DFT results

Crystal  Space group  Case  Functional  Remark  Result
Al(hfac)(CH3) adsorbed on Al/Cu-terminated η2-CuAl(001) (axes b < c < a)  -  hfac: hexafluoroacetylacetonate  optB88-vdW//rev-vdW-DF2  the same calculation in rev-vdW-DF2 missed its lab check  formation energy (reference states: Al(s), CH4(g), H2O(g), HF(g), H2(g)) 5.10 eV
substitutional Cu on Si sites at the WSi2(110)/TiN(111) interface (tetragonal WSi2, N-terminated TiN)  -  one impurity atom per 0.71 nm², near-coincidence match of 4:9 surface cells, in-plane rotation 0.2°, misfit accommodated by straining TiN 1.2% and 0.4%  DFT-r2SCAN  not checked against measurements; an idealized interface, with no sites tried inside the TiN; the fracture surfaces are metastable  substitutional-solute segregation energy to the WSi2 fracture surface from bulk WSi2 (negative for favorable segregation) -0.24 eV
vacant O site in amorphous In–Zn oxide (In:Zn = 1:5)  -  N = 150 atoms, sample 6, EF − E_CBM = 0, with respect to ½O2  HISS  a learned potential made the glass; not checked against measurements  ΔEf of the most stable configuration among the sites, q = +2 2.87 eV
TiB2  P6/mmm, no. 191  Sn impurity, rich limits from the elemental reference phases or the onset of spontaneous vacancy formation, neglecting secondary compound phases  RPBE on r2SCAN geometries  the same calculation in r2SCAN missed its lab check; may not be converged with the cell's size; this route is in doubt  equilibrium activation energy Q for diffusion via Ti vacancies in the Ti-rich limit, measured from its lowest-energy site 10.16 eV; activation energy for Ti-vacancy-mediated diffusion at equilibrium under B-rich conditions, referenced to the most stable site 6.73 eV
a-InGaZnO (In:Ga:Zn = 3:2:1)  -  O atom (neighbours Ga at 1.85 Å (which has 4 O), Zn at 1.95 Å (4 O), In at 2.23 Å (5 O); 2.53 Å from the defect) at interstitial H (charge -1; as H on metal; nearest metals In at 1.8 Å, Zn at 2.1 Å, Ga at 2.7 Å, Zn at 3.1 Å and Ga at 3.5 Å)  LAK ΔSCF on r2SCAN geometries  not checked against measurements; a learned potential made the glass; usually not the lowest form at this charge; without the cell's charged background, about 0.2 eV higher per unit of positive charge  oxygen 1s core-level binding energy minus its mean value in the film without defects -0.37 eV
diamond cubic Si  -  complex of interstitial Li and substitutional Au, spin-polarized, total moment 2 μB at charge state 0 and 1 μB at charge state -1  DFT-r2SCAN  the spin is unsure  configuration coordinate displacement ΔQ for the 0/-1 transition 1.30 amu^½ Å; largest single-atom relaxation between charge states 0 and -1 0.08 Å
the reaction Nb(CH3)3Cl2* → Nb(CH3)3Cl* + Cl* on Si-terminated NbSi2(10-12) precovered with 6.5 CH3 per nm²  -  1.53 nm² cell  rev-vdW-DF2  this method missed its lab check on clean surfaces' barriers; the surface itself rearranges; the barrier may be far too high, as the path may not begin at the reactant's lowest pose; the layer rearranges into a higher form than its reference, and a lower one may exist; may include a further rebuilding of the surface; no saddle was found on the path  energy barrier of the proposed pathway from the adsorbed reactant 1.77 eV
aqueous Si-N bond scission in SiF3-NHSiF3 (a cluster representing silicon nitride) by HF in the presence of H3O⁺  -  associative mechanism, 3 additional explicit waters, preformed etchant complex at 1 mol/L  r2SCAN-D4/SMD//B3LYP-D4  this method missed its lab check; the change with temperature is unreliable; rough, as its top isn't a saddle; ωB97M-V's Si-N barriers are far below those from measured etch rates  log₁₀(k_TST/s⁻¹) per bond (80 °C, [preassociated etchant] = 1 M) 7.2
4H-SiC  -  complex of Si on the C site and a substitutional Mg impurity at the Si site, 4H polytype, charge +3, spin 1/2, on the quasi-cubic site of C and the quasi-cubic site of Si, about Cs symmetry, nucleus: C with 4 Si at 1.91 to 1.93 Å and 1 Mg at 2.52 Å, 1.91 Å from the atom with the most spin, mean of 2 alike  DFT-HSE06  -  carbon-13 contact hyperfine coupling 18.0 MHz; ¹³C anisotropic hyperfine parameter b (A∥ = a + 2b) 3.45 MHz; spin-up minus spin-down electron count in the atom's Voronoi cell 0.034 electrons; net s-electron spin within the atom's projector augmented-wave sphere 0.003 electrons; site-projected net spin of p character (PAW sphere) 0.015 electrons
reaction 13/2 [AlH(CH3)2]2(g) + [NiCl2]2(g) → Ni2Al3(s) + 6 Al(CH3)3(g) + 4 Al(CH3)2Cl(g) + 13/2 H2(g)  -  -  optB88-vdW//rev-vdW-DF2  this method missed its lab check, putting depositions too far uphill  electronic reaction energy ΔEr -4.81 eV; reaction Gibbs energy at 200 °C with all gaseous species at partial pressures of 1 bar -11.08 eV; reaction Gibbs energy at 300 °C with all gaseous species at partial pressures of 1 bar -12.28 eV; reaction Gibbs energy at 400 °C with all gaseous species at partial pressures of 1 bar -13.48 eV
amorphous In-Ga oxide (In:Ga = 1:1)  -  Ga atom (bonded to 4 O at 1.85 to 1.87 Å), defect-free, quenched sample 5  HSE06 on r2SCAN geometries  such values missed their lab check; a learned potential made the glass; the sign means little, as η is near 1  ⁷¹Ga QCC (C_Q) -10.9 MHz
amorphous ternary oxide containing indium and zinc in a mole ratio of 1 to 2  -  O atom (bonded to 2 In and 1 Zn; 2.59 Å from the defect) at an O vacancy holding one H (charge -1; as H on metal; the missing O was bonded to 3 In and 1 Zn; nearest metals In at 2.2 Å, In at 2.2 Å, Zn at 2.3 Å, In at 2.3 Å and In at 3.1 Å)  HSE06 on r2SCAN geometries  such values missed their lab check; a learned potential made the glass; it may ionize in a larger cell; metals trap two of the electrons, and in HSE06 such forms are almost never as stable as charge +1  ¹⁷O quadrupolar coupling constant C_Q 5.05 MHz